DFT results

Al substituting for Ru at the Σ3 (111)[1-10] symmetric tilt grain boundary in CsCl-type RuAl, most stable site, one antisite atom per 0.62 nm² / r2SCAN / Al antisite to nearest Ru separation 2.40 Å / d_min(Al-Al) from the antisite atom 2.57 Å / net Bader charge of the antisite Al 1.71 e / Al antisite Hirshfeld magnetic moment 0.00 μ_B / Voronoi atomic volume of the antisite Al atom 13.8 Å3